tetragonal CsK$_{2}$PdF$_{5}$ in P4/mbm, No. 127, holes in the valence band by r²SCAN+SOC (remark: The holes are so heavy that they may hop rather than move in bands, which the calculation assumes) -> maximum power factor per unit relaxation time (PF/τ) at 300 K 1.3 ×10¹⁰ W/(m K² s), maximum power factor per unit relaxation time (PF/τ) at 600 K 1.2 ×10¹⁰ W/(m K² s), maximum power factor per unit relaxation time (PF/τ) at 900 K 1.1 ×10¹⁰ W/(m K² s)
orthorhombic CdSnSbAs in I2$_{1}$2$_{1}$2$_{1}$, No. 24, holes in the valence band by HSE06+SOC -> max. power factor/τ (Seebeck magnitude ≥ 100 μV/K, T = 600 K) 14 ×10¹⁰ W/(m K² s), max. power factor/τ (Seebeck magnitude ≥ 100 μV/K, T = 900 K) 30 ×10¹⁰ W/(m K² s)
CuAu-ordered CuAlSe$_{2}$, holes in the valence band by r²SCAN+SOC -> maximum power factor per unit relaxation time (PF/τ) at 300 K 11 ×10¹⁰ W/(m K² s), maximum power factor per unit relaxation time (PF/τ) at 600 K 33 ×10¹⁰ W/(m K² s), maximum power factor per unit relaxation time (PF/τ) at 900 K 60 ×10¹⁰ W/(m K² s)
trigonal Y$_{6}$Ge$_{3}$S$_{14}$ in P3, No. 143, conduction electrons by HSE06+SOC -> maximum power factor per unit relaxation time (PF/τ) at 300 K 9.6 ×10¹⁰ W/(m K² s), maximum power factor per unit relaxation time (PF/τ) at 600 K 16 ×10¹⁰ W/(m K² s), maximum power factor per unit relaxation time (PF/τ) at 900 K 21 ×10¹⁰ W/(m K² s)
tetragonal Sc$_{2}$VO$_{4}$(AsO$_{4}$) in I$\bar{4}$m2, No. 119, conduction electrons by HSE06+SOC -> maximum power factor per unit relaxation time (PF/τ) at 300 K 5.2 ×10¹⁰ W/(m K² s), maximum power factor per unit relaxation time (PF/τ) at 600 K 12 ×10¹⁰ W/(m K² s), maximum power factor per unit relaxation time (PF/τ) at 900 K 18 ×10¹⁰ W/(m K² s)
MgCd2O3 in Cmc21, electrons by HSE06+SOC -> maximum power factor per unit relaxation time (PF/τ) at 300 K 2.1 ×10¹⁰ W/(m K² s), maximum power factor per unit relaxation time (PF/τ) at 600 K 5.9 ×10¹⁰ W/(m K² s), maximum power factor per unit relaxation time (PF/τ) at 900 K 11 ×10¹⁰ W/(m K² s)
monoclinic AsSe$_{2}$ in C2/m, No. 12, conduction electrons by HSE06+SOC -> maximum power factor per unit relaxation time (PF/τ) at 300 K 5.8 ×10¹⁰ W/(m K² s), maximum power factor per unit relaxation time (PF/τ) at 600 K 19 ×10¹⁰ W/(m K² s), maximum power factor per unit relaxation time (PF/τ) at 900 K 35 ×10¹⁰ W/(m K² s)
La3AsS6 in Cmc21, holes by HSE06+SOC -> maximum power factor per unit relaxation time (PF/τ) at 300 K 11 ×10¹⁰ W/(m K² s), maximum power factor per unit relaxation time (PF/τ) at 600 K 16 ×10¹⁰ W/(m K² s), maximum power factor per unit relaxation time (PF/τ) at 900 K 16 ×10¹⁰ W/(m K² s)
orthorhombic MgTa$_{2}$N$_{4}$ in Cmcm, No. 63, holes in the valence band by r²SCAN+SOC (remark: The undoped crystal's own electrons and holes change the coefficient by 10 μV/K or more up to 10¹⁸ per cm³ at 900 K, and the second set's often at heavier doping and lower temperature too. Those values hang on the gap, and on giving electrons and holes the same relaxation time. r2SCAN usually makes a gap too narrow. HSE06 gives these bands a gap of 1.29 eV) -> maximum power factor per unit relaxation time (PF/τ) at 300 K 9.0 ×10¹⁰ W/(m K² s), maximum power factor per unit relaxation time (PF/τ) at 600 K 24 ×10¹⁰ W/(m K² s), maximum power factor per unit relaxation time (PF/τ) at 900 K 41 ×10¹⁰ W/(m K² s)
orthorhombic Lu$_{3}$TaO$_{7}$ in C222$_{1}$, No. 20, conduction electrons by HSE06+SOC -> maximum power factor per unit relaxation time (PF/τ) at 300 K 11 ×10¹⁰ W/(m K² s), maximum power factor per unit relaxation time (PF/τ) at 600 K 23 ×10¹⁰ W/(m K² s), maximum power factor per unit relaxation time (PF/τ) at 900 K 27 ×10¹⁰ W/(m K² s)
zincospiroffite (Zn$_{2}$Te$_{3}$O$_{8}$), conduction electrons by HSE06+SOC -> maximum power factor per unit relaxation time (PF/τ) at 300 K 19 ×10¹⁰ W/(m K² s), maximum power factor per unit relaxation time (PF/τ) at 600 K 26 ×10¹⁰ W/(m K² s), maximum power factor per unit relaxation time (PF/τ) at 900 K 29 ×10¹⁰ W/(m K² s)
Bi3NbO7 in P-1, holes by HSE06+SOC -> maximum power factor per unit relaxation time (PF/τ) at 300 K 14 ×10¹⁰ W/(m K² s), maximum power factor per unit relaxation time (PF/τ) at 600 K 25 ×10¹⁰ W/(m K² s), maximum power factor per unit relaxation time (PF/τ) at 900 K 28 ×10¹⁰ W/(m K² s)
trigonal LaPdSbO$_{6}$ in P312, No. 149, holes in the valence band by HSE06+SOC -> maximum power factor per unit relaxation time (PF/τ) at 300 K 15 ×10¹⁰ W/(m K² s), maximum power factor per unit relaxation time (PF/τ) at 600 K 24 ×10¹⁰ W/(m K² s), maximum power factor per unit relaxation time (PF/τ) at 900 K 27 ×10¹⁰ W/(m K² s)
NaI in Fm-3m, electrons by r²SCAN+SOC -> maximum power factor per unit relaxation time (PF/τ) at 300 K 2.2 ×10¹⁰ W/(m K² s), maximum power factor per unit relaxation time (PF/τ) at 600 K 6.0 ×10¹⁰ W/(m K² s), maximum power factor per unit relaxation time (PF/τ) at 900 K 11 ×10¹⁰ W/(m K² s)
omeiite (OsAs$_{2}$), holes in the valence band by HSE06+SOC -> maximum power factor per unit relaxation time (PF/τ) at 300 K 16 ×10¹⁰ W/(m K² s), maximum power factor per unit relaxation time (PF/τ) at 600 K 41 ×10¹⁰ W/(m K² s), maximum power factor per unit relaxation time (PF/τ) at 900 K 66 ×10¹⁰ W/(m K² s)
Ca2AuN in Cmcm, electrons by HSE06+SOC -> maximum power factor per unit relaxation time (PF/τ) at 300 K 18 ×10¹⁰ W/(m K² s), maximum power factor per unit relaxation time (PF/τ) at 600 K 38 ×10¹⁰ W/(m K² s), maximum power factor per unit relaxation time (PF/τ) at 900 K 45 ×10¹⁰ W/(m K² s)
BaTe in Pm-3m, holes by r²SCAN+SOC (remark: The undoped crystal's own electrons and holes change the coefficient by 10 μV/K or more up to 10¹⁸ per cm³ at 900 K, and the second set's often at heavier doping and lower temperature too. Those values hang on the gap, and on giving electrons and holes the same relaxation time. r2SCAN usually makes a gap too narrow. HSE06 gives these bands a gap of 1.42 eV) -> maximum power factor per unit relaxation time (PF/τ) at 300 K 15 ×10¹⁰ W/(m K² s), maximum power factor per unit relaxation time (PF/τ) at 600 K 46 ×10¹⁰ W/(m K² s), maximum power factor per unit relaxation time (PF/τ) at 900 K 87 ×10¹⁰ W/(m K² s)
Cu2HgSnSeS3 in Cm, holes by HSE06+SOC -> max. power factor/τ (Seebeck magnitude ≥ 100 μV/K, T = 300 K) 13 ×10¹⁰ W/(m K² s)
monoclinic Ba$_{6}$BiP$_{3}$ in P2$_{1}$/m, No. 11, holes in the valence band by r²SCAN+SOC (remark: The undoped crystal's own electrons and holes change the coefficient by 10 μV/K or more up to 10¹⁸ per cm³ at 600 K and up to 10¹⁹ at 900 K, and the second set's often at heavier doping and lower temperature too. Those values hang on the gap, and on giving electrons and holes the same relaxation time. r2SCAN usually makes a gap too narrow. HSE06 gives these bands a gap of 0.78 eV) -> maximum power factor per unit relaxation time (PF/τ) at 300 K 6.0 ×10¹⁰ W/(m K² s), maximum power factor per unit relaxation time (PF/τ) at 600 K 11 ×10¹⁰ W/(m K² s), maximum power factor per unit relaxation time (PF/τ) at 900 K 14 ×10¹⁰ W/(m K² s)
monoclinic ordered Sr$_{0.2}$Ca$_{0.8}$O in C2/m, No. 12, holes in the valence band by HSE06+SOC -> maximum power factor per unit relaxation time (PF/τ) at 300 K 20 ×10¹⁰ W/(m K² s), maximum power factor per unit relaxation time (PF/τ) at 600 K 50 ×10¹⁰ W/(m K² s), maximum power factor per unit relaxation time (PF/τ) at 900 K 70 ×10¹⁰ W/(m K² s)
orthorhombic SrCaZnSbP in Cmc2$_{1}$, No. 36, holes in the valence band by HSE06+SOC -> maximum power factor per unit relaxation time (PF/τ) at 300 K 2.9 ×10¹⁰ W/(m K² s), maximum power factor per unit relaxation time (PF/τ) at 600 K 7.9 ×10¹⁰ W/(m K² s), maximum power factor per unit relaxation time (PF/τ) at 900 K 14 ×10¹⁰ W/(m K² s)
tetragonal AgCd$_{2}$GaSe$_{4}$ in I$\bar{4}$2m, No. 121, conduction electrons by r²SCAN+SOC -> maximum power factor per unit relaxation time (PF/τ) at 300 K 1.2 ×10¹⁰ W/(m K² s), maximum power factor per unit relaxation time (PF/τ) at 600 K 3.4 ×10¹⁰ W/(m K² s), maximum power factor per unit relaxation time (PF/τ) at 900 K 6.1 ×10¹⁰ W/(m K² s)
Mg2PdO4 in Imma, holes by HSE06+SOC -> maximum power factor per unit relaxation time (PF/τ) at 300 K 15 ×10¹⁰ W/(m K² s), maximum power factor per unit relaxation time (PF/τ) at 600 K 34 ×10¹⁰ W/(m K² s), maximum power factor per unit relaxation time (PF/τ) at 900 K 47 ×10¹⁰ W/(m K² s)
orthorhombic ScNbCo$_{2}$Bi$_{2}$ in Pmn2$_{1}$, No. 31, conduction electrons by HSE06+SOC -> maximum power factor per unit relaxation time (PF/τ) at 300 K 15 ×10¹⁰ W/(m K² s), maximum power factor per unit relaxation time (PF/τ) at 600 K 36 ×10¹⁰ W/(m K² s), maximum power factor per unit relaxation time (PF/τ) at 900 K 54 ×10¹⁰ W/(m K² s)
monoclinic ZnInGaTe$_{2}$Se$_{2}$ in C2, No. 5, holes in the valence band by r²SCAN+SOC -> maximum power factor per unit relaxation time (PF/τ) at 300 K 8.6 ×10¹⁰ W/(m K² s), maximum power factor per unit relaxation time (PF/τ) at 600 K 26 ×10¹⁰ W/(m K² s), maximum power factor per unit relaxation time (PF/τ) at 900 K 40 ×10¹⁰ W/(m K² s)
hexagonal HoAgSn in P6$_{3}$mc, No. 186, conduction electrons by r²SCAN+SOC (remark: The undoped crystal's own electrons and holes change the coefficient by 10 μV/K or more up to 10²¹ per cm³ at 300 K, up to 10²¹ at 600 K and up to 10²¹ at 900 K, and the second set's often at heavier doping and lower temperature too. Those values hang on the overlap, and on giving electrons and holes the same relaxation time. r2SCAN can close a real gap. In the DFT code and without spin-orbit coupling, HSE06 gives these bands no gap) -> maximum power factor per unit relaxation time (PF/τ) at 300 K 1.8 ×10¹⁰ W/(m K² s), maximum power factor per unit relaxation time (PF/τ) at 600 K 6.8 ×10¹⁰ W/(m K² s), maximum power factor per unit relaxation time (PF/τ) at 900 K 13 ×10¹⁰ W/(m K² s)
Ca2Pd2Ge in Fdd2, holes by HSE06+SOC -> maximum power factor per unit relaxation time (PF/τ) at 300 K 7.4 ×10¹⁰ W/(m K² s), maximum power factor per unit relaxation time (PF/τ) at 600 K 19 ×10¹⁰ W/(m K² s), maximum power factor per unit relaxation time (PF/τ) at 900 K 22 ×10¹⁰ W/(m K² s)
Ba2CaIn2As4 in C2/m, electrons by HSE06+SOC -> max. power factor/τ (Seebeck magnitude ≥ 100 μV/K, T = 300 K) 4.4 ×10¹⁰ W/(m K² s)
rhombohedral Ba$_{3}$Lu$_{4}$O$_{9}$ in R3, No. 146, conduction electrons by HSE06+SOC -> max. power factor/τ (Seebeck magnitude ≥ 100 μV/K, T = 300 K) 2.8 ×10¹⁰ W/(m K² s), max. power factor/τ (Seebeck magnitude ≥ 100 μV/K, T = 600 K) 8.7 ×10¹⁰ W/(m K² s)
tetragonal Li$_{2}$PtF$_{6}$ in P4$_{2}$/mnm, No. 136, conduction electrons by HSE06+SOC -> maximum power factor per unit relaxation time (PF/τ) at 300 K 34 ×10¹⁰ W/(m K² s), maximum power factor per unit relaxation time (PF/τ) at 600 K 36 ×10¹⁰ W/(m K² s), maximum power factor per unit relaxation time (PF/τ) at 900 K 33 ×10¹⁰ W/(m K² s)
hexagonal Sr$_{3}$Ta$_{6}$Si$_{4}$O$_{26}$ in P$\bar{6}$2m, No. 189, conduction electrons by HSE06+SOC -> maximum power factor per unit relaxation time (PF/τ) at 300 K 16 ×10¹⁰ W/(m K² s), maximum power factor per unit relaxation time (PF/τ) at 600 K 24 ×10¹⁰ W/(m K² s), maximum power factor per unit relaxation time (PF/τ) at 900 K 35 ×10¹⁰ W/(m K² s)
monoclinic Sr$_{3}$MoO$_{6}$ in C2/m, No. 12, holes in the valence band by HSE06+SOC -> maximum power factor per unit relaxation time (PF/τ) at 300 K 14 ×10¹⁰ W/(m K² s), maximum power factor per unit relaxation time (PF/τ) at 600 K 27 ×10¹⁰ W/(m K² s), maximum power factor per unit relaxation time (PF/τ) at 900 K 30 ×10¹⁰ W/(m K² s)